First-principles data

formula & symmetry & case & method & result \\
\hline
AgNa4Cl5 & Immm & under biaxial strain of -3% in the (001) plane & DFT (PBEsol) & energy difference ΔE with respect to the unstrained lattice 7.161 meV/atom; average of the two in-plane principal stresses (tension taken as positive) -1.673 GPa \\
Pb2ZrTiO6 & P4mm & under biaxial strain of -1.2% in the (110) plane & PET-MAD-S 1.6+D3(BJ) (machine-learned potential) & energy difference ΔE with respect to the unstrained lattice 2.477 meV/atom; average of the two in-plane principal stresses (tension taken as positive) -2.606 GPa \\
ScSbSe2Te & - & 2D sheet, biaxial strain ε∥ = +2% & TPSS & energy difference ΔE with respect to the unstrained lattice 5.225 meV/atom; mean in-plane 2D stress (positive = tensile) 1.593 N/m \\
Mg2ZnO3 & P-6m2 & -1.2% uniaxial strain along [1-100] & DFT (PBEsol) & energy difference ΔE with respect to the unstrained lattice 0.466 meV/atom; uniaxial stress (tension positive) -0.983 GPa \\
Os & P63/mmc & -1% uniaxial strain along [11-20] & PET-OMat-S (machine-learned potential) & energy difference ΔE with respect to the unstrained lattice 2.633 meV/atom; uniaxial stress (tension positive) -6.096 GPa \\
W2Mo & Fmmm & +0.75% uniaxial strain along [010] & EAM (force field) & energy difference ΔE with respect to the unstrained lattice 1.037 meV/atom; uniaxial stress (tension positive) 2.800 GPa \\
HfVO4 & Cmmm & under biaxial strain of -3% in the (001) plane & CHGNet 0.3.0 (machine-learned potential) & energy difference ΔE with respect to the unstrained lattice 18.94 meV/atom; average of the two in-plane principal stresses (tension taken as positive) -9.289 GPa \\
WGeSi & I4mm & [100], [001] shear strain component = +2.25% & CHGNet 0.3.0 (machine-learned potential) & energy difference ΔE with respect to the unstrained lattice 0.734 meV/atom; σ_shear 0.782 GPa \\
MnWCoNi & Fmmm & under biaxial strain of +1.5% in the (001) plane & PET-OMAD-S (machine-learned potential) & energy difference ΔE with respect to the unstrained lattice 8.624 meV/atom; average of the two in-plane principal stresses (tension taken as positive) 7.791 GPa \\
antifluorite Li2O & - & +3.6% biaxial strain parallel to (001), zero out-of-plane strain & rigid-ion Morse (force field) & energy difference ΔE with respect to the unstrained lattice 16.54 meV/atom; average of the two in-plane principal stresses (tension taken as positive) 8.151 GPa \\
Ag3AsSe3 & R3c & under biaxial strain of -2% in the (0001) plane & PET-MAD-S 1.6 (machine-learned potential) & energy difference ΔE with respect to the unstrained lattice 1.698 meV/atom; average of the two in-plane principal stresses (tension taken as positive) -0.497 GPa \\
ZnLa2P2Te & P-6m2 & +0.75% biaxial strain in the (0001) plane & PET-MAD-S 1.6 (machine-learned potential) & energy difference ΔE with respect to the unstrained lattice 0.884 meV/atom; average of the two in-plane principal stresses (tension taken as positive) 0.566 GPa \\
Pt5Pd3Si8 & Pm & +1% strain applied along the [001] axis & PET-OMAD-S (machine-learned potential) & energy difference ΔE with respect to the unstrained lattice 0.663 meV/atom; uniaxial stress (tension positive) 1.481 GPa \\
Pb4Te3Se & Pm-3m & -1% uniaxial strain along [110] & DFT-LDA & energy difference ΔE with respect to the unstrained lattice 0.467 meV/atom; uniaxial stress (tension positive) -0.518 GPa \\
cubic LaAlO3 & Pm-3m & -2.25% biaxial strain in the (001) plane, other dimensions held & PET-MAD-S 1.6 (machine-learned potential) & energy difference ΔE with respect to the unstrained lattice 17.08 meV/atom; average of the two in-plane principal stresses (tension taken as positive) -12.02 GPa \\
rock-salt ZrN & Fm-3m & +2.25% uniaxial strain along [001] & PET-OMAD-S (machine-learned potential) & energy difference ΔE with respect to the unstrained lattice 8.396 meV/atom; uniaxial stress (tension positive) 9.745 GPa \\